Calculated properties

| compound | symmetry | system | theory | remark | integrated spin density summed over all Hf sites [electrons] | integrated spin density summed over all O sites [electrons] | integrated spin density summed over all Sr sites [electrons] | integrated spin density summed over all Ta sites [electrons] |
|---|---|---|---|---|---|---|---|---|
| polar orthorhombic hafnium oxide | Pca2$_1$ | complex formed by a strontium-for-hafnium substitution and a tantalum-for-hafnium substitution (SrHf–TaHf), charge -2, spin 1/2, about C1 symmetry | HSE06 hybrid DFT | the electron may be partly the host's own | 0.06 | 0.23 | 0.00 | 0.71 |